DFT results

1. YZrZn2 (P4/mmm): DFT-r2SCAN ρλ perpendicular to the c-axis 15.12 10⁻¹⁶ Ω m², (ρλ)_c 25.15 10⁻¹⁶ Ω m²
2. Cd1 Mg3 O4 (C2/m, monoclinic): DFT-PBEsol electron effective mass 0.28 m0
3. Re2S3Se (Pm): DFT (LDA) calculated E_g 0.00 eV
4. MgZrIrCo (F-43m): DFT-PBEsol lowest ω_opt(Γ) (< 0 if imaginary) 168.9 cm^-1